Formula, Symmetry, Functional, Result
rhombohedral ZrTiCSe, "R3m, rhombohedral", PBEsol+DMFT, long-time d-shell moment in the paramagnet (maximum over sites) 0.058 μB; max. d-shell μ_inst 1.550 μB; quasiparticle mass renormalization 1.104
tetragonal ZrVCoSi2, "I-4m2, tetragonal", PBEsol+DMFT, long-time d-shell moment in the paramagnet (maximum over sites) 1.208 μB; max. d-shell μ_inst 2.154 μB